Computed values

Within r²SCAN+rVV10, bis(ethylcyclopentadienyl)ruthenium adsorbed on a full inhibitor layer of (dimethylamino)trimethylsilane (bound by SiMe3(NMe2) → SiC3H9* + C2H6N*; 0.7 per nm²) on amorphous SiO$_2$ after drying, with exposed, strained Si and a free OH coverage of 1.4 per nm² (1.45 nm² supercell) (remark: one patch of a glass that a learned potential made; the slab has a lower form) is found to have a nearest-neighbor distance from the molecule's Ru to surface H of 2.59 Å, a z(Ru, precursor) − z(top heavy atom, undisturbed layer) of -0.5 Å and a total Bader charge of the adsorbed molecule of 0.06 e.
Within r²SCAN+rVV10, bis(cyclopentadienyl)ruthenium adsorbed on Si(100)-2×1 fully covered by H–Si–Si–OH dimers with the same orientation along the row (1.18 nm² supercell) is found to have a nearest-neighbor distance from the molecule's Ru to surface H of 2.55 Å.